rutile SnO<sub>2</sub> (space group P4<sub>2</sub>/mnm, no. 136), Y incorporated on the Sn sublattice (Y<sub>Sn</sub>), charge +1, spin 1, about C2v symmetry, nucleus: Sn with 6 O at 2.04 to 2.09 Å, 3.66 Å from the atom with the most spin, mean of 4 alike by PBEsol on HSE06 geometries (remark: not a gapped ground state in this method; the isotropic part lacks core polarization) => isotropic component of the tin-119 hyperfine tensor 18.4 MHz, anisotropic ¹¹⁹Sn hyperfine coupling constant b (A∥ = a + 2b) -0.50 MHz
α-quartz SiO<sub>2</sub>, Sn incorporated on the Si sublattice next to S incorporated on the O sublattice (Sn<sub>Si</sub>–S<sub>O</sub>), charge +3, spin 1/2, about C1 symmetry, nucleus: Sn with 3 O at 1.91 to 2.24 Å and 1 Si at 2.62 Å, part of the defect, 3.54 Å from the atom with the most spin by r2SCAN on HSE06 geometries (remark: the isotropic part lacks core polarization) => isotropic component of the tin-119 hyperfine tensor 2.36 MHz, anisotropic ¹¹⁹Sn hyperfine coupling constant b (A∥ = a + 2b) -2.09 MHz